Calculated properties

We ran LAK ΔSCF on r2SCAN geometries on an In atom (neighbours O at 2.13, 2.14, 2.14, 2.23 and 2.29 Å; H at 1.90 Å; nearest metal Zn at 2.99 Å; 1.9 Å from the defect) at interstitial H (charge -1; as H on metal; nearest metals In at 1.9 Å, In at 1.9 Å, Ga at 3.2 Å, Ga at 3.2 Å and Zn at 3.3 Å) in low-density amorphous InGaZnO4 (4.75 g/cm³) (remark: not checked against measurements; a learned potential made the glass; usually not the lowest form at this charge; includes a lasting rearrangement of the glass; without the cell's charged background, about 0.2 eV higher per unit of positive charge) and found that its core-level In 3d binding-energy shift (relative to its element's mean in the defect-free film) is -0.30 eV.